- MoNbS₂Se₂ [P3m1], neutral Se vacancy defect (next to 3 Mo), supercell size: 24 atoms, reference: pure elements: optB88-vdW (remark: doubtful: it includes the strain energy of another functional's geometry) defect formation energy 2.95 eV
- NbTi₂Hf₂N₅ [R3m], neutral N vacancy defect (site 1 of 5), supercell size: 40 atoms, reference: pure elements: PBEsol defect formation energy 3.04 eV
- ScSb₃Se₄Te₂ [Cm], neutral Sb vacancy defect (site 2 of 3), supercell size: 30 atoms, reference: pure elements: PBE+D3(BJ) defect formation energy 2.00 eV
- Ni2Cu [P-3m1], neutral Cu vacancy, 27-atom cell, Ni-rich: PBE defect formation energy 1.31 eV